First-principles data

compound, symmetry, functional, computed bandgap [eV]
CoIr2Ti4, No. 166, DFT (PBEsol), 0.0